Calculated properties

Formula; Symmetry; Case; Theory; Remark; Result
gas-phase reaction FeCp2 + NH3 → FeCp(NH2) + CpH; -; -; transition-state theory on r2SCAN-D4//PBE0-D3(BJ); "not checked against measurements; the products need a change of spin; the barrier from the reactants' complex may be much higher"; "common logarithm of the pseudo-unimolecular rate constant in s⁻¹ at 200 °C with the co-reactant at 100 Pa -19.2; common logarithm of the pseudo-unimolecular rate constant in s⁻¹ at 300 °C with the co-reactant at 100 Pa -15.1; common logarithm of the pseudo-unimolecular rate constant in s⁻¹ at 400 °C with the co-reactant at 100 Pa -12.2"
wurtzite GaN; P63mc; Fe on Ga's site next to a vacancy of N, charge +1, spin 5/2, about Cs symmetry, nucleus: Ga with 4 N at 1.94 to 1.97 Å, 3.18 Å from the atom with the most spin, mean of 2 alike; HSE06; the isotropic part lacks core polarization; "⁶⁹Ga A-tensor eigenvalue of least magnitude 6.54 MHz; ⁶⁹Ga principal hyperfine coupling constant (second largest in magnitude) 7.18 MHz; principal value of A(⁶⁹Ga) with the greatest magnitude 10.2 MHz"
CHCHCHCC(ads) → CHCHCH(ads) + C2(ads) on δ-Ni₂Si(100) with Ni termination, axes b < a < c; -; -; harmonic transition-state theory on RPBE//rev-vdW-DF2; -; "lg(k_fwd/s⁻¹) at 200 °C 0.9; lg(k_fwd/s⁻¹) at 300 °C 3.1; lg(k_fwd/s⁻¹) at 400 °C 4.6; log10 of the site-normalized backward rate constant in s⁻¹ at unit coverages, 300 °C 4.0"
gaseous TaOBr; -; name: bromooxotantalum; r2SCAN-D4//ωB97X-D3(BJ); "the singlet is spin-contaminated, so the true gap may differ much; a ground state's spin is unsure"; ΔE(triplet → singlet) excluding zero-point energy 0.03 eV
amorphous Si₃N₄ surface with 4.3 NH₂ and 4.3 NH groups per nm²; -; "surface N atom (bonded to 2 H and Si, and to Mg of the adsorbate; 0.8 Å below the adsorbate-free surface's top heavy atom; one of 2 alike) beside intact adsorbed MgCp2, adsorbed at a surface density of 0.86 × 10¹⁴ per cm²"; HSE06 ΔSCF on r2SCAN+rVV10 geometries; "its lab check passed, but had no case like this; one small patch, and a learned potential made the glass; the surface is metastable, as it has a lower form; partly dissociated, with a bond stretched by over 18%"; "binding energy Eb of the nitrogen 1s level with respect to the vacuum level of the surface without adsorbates (calibrated to one measured line) 402.60 eV; N 1s binding energy shift relative to the substrate peak 1.53 eV"
first transition state in the aqueous cleavage of the Si-O bond of Si(OH)F2-OSiH3 (a cluster model of SiO2) by HF with HCl; -; "3 further explicit waters, etchant at 1 mol/L, its parts already together, associative path; at this point: Si-F forms and H transfer"; ωB97M-V/SMD//B3LYP-D4; -; "Wiberg bond order between the central Si and the leaving O 0.77; IAO-derived charge of the silicon center 2.04 e; IAO atomic charge on the departing O atom -1.01 e; Wiberg index for the partially formed Si-F bond 0.17"
one Re atom on a suspended graphene membrane with two adjacent carbon atoms missing; -; as adsorbed; r2SCAN+rVV10; -; "Bader charge of Re 1.22 e; μ_Re (Hirshfeld) 0.95 μ_B; total magnetisation 1 μ_B; r_min(Re–C) 2.02 Å"
the reaction CNH* → CN* + H* on W(110); -; -; harmonic transition-state theory on r2SCAN+rVV10//rev-vdW-DF2; the same calculation in rev-vdW-DF2 missed its lab check on barriers; "lg(k_fwd/s⁻¹) at 200 °C 3.5; lg(k_fwd/s⁻¹) at 300 °C 5.2; lg(k_fwd/s⁻¹) at 400 °C 6.4; log10 of the site-normalized backward rate constant in s⁻¹ at unit coverages, 300 °C -4.0"
amorphous Ga₂O₃; -; "Ga atom (bonded to 4 O; 3.44 Å from the defect) at an O vacancy holding one H (charge -1; as H on metal; the missing O was bonded to 3 Ga; nearest metals Ga at 1.6 Å, Ga at 1.9 Å, Ga at 2.4 Å, Ga at 3.2 Å and Ga at 3.5 Å)"; LAK on r2SCAN geometries; "such values missed their lab check; a learned potential made the glass; metals trap two of the electrons, and in HSE06 such forms are almost never as stable as charge +1"; C_Q(⁷¹Ga) 19.5 MHz
amorphous SiO₂ with 4.1 OH groups/nm²; -; "Cl atom (in Cl2HSi; bonded to Si; one of 2 alike) of the adsorbed product of the step O-H* + SiHCl3 → O-SiHCl2* + HCl, adsorbed at a surface density of 0.69 × 10¹⁴ per cm²"; HSE06 ΔSCF on r2SCAN+rVV10 geometries; "its lab check passed, but had no case like this; one small patch, and a learned potential made the glass; the surface is metastable, as it has a lower form; the product may have lower forms"; binding energy Eb of the chlorine 2p3/2 level with respect to the vacuum level of the surface without adsorbates (calibrated to one measured line) 206.15 eV
Mn diffusion along the coincidence interface of Cu(111) with Si-terminated 3C-SiC(111); -; lattices matched 13:9 by surface cells, in-plane rotation 13.9°, SiC lattice strained to fit by -1.4% and -1.4%; r²SCAN; "this method missed its lab check; an idealized interface"; "excess energy of Mn on a substitutional site over the most favorable Mn configuration there 0.00 eV; substitutional manganese–copper vacancy pair energy relative to the most stable manganese state there 0.90 eV"
amorphous InGaZnO₄ quenched at 270 K/ps; -; "In atom (neighbours O at 2.07, 2.07, 2.18, 2.21, 2.43 and 2.43 Å; nearest metal Zn at 2.93 Å; 7.57 Å from the defect) at an O vacancy holding one H (charge 0; as H on metal; the missing O was bonded to 2 In and 2 Zn; nearest metals Zn at 1.7 Å, Zn at 1.7 Å, In at 2.7 Å, Ga at 3.0 Å and In at 3.2 Å)"; LAK on r2SCAN geometries; "a learned potential made the glass; the structure isn't a minimum in HSE06; it may ionize in a larger cell; this form is never the stable one in HSE06"; "s-like net spin within the atom's PAW radius 0.001 electrons; atomic p spin population (PAW sphere) 0.000 electrons; on-site d spin population (PAW sphere) 0.000 electrons"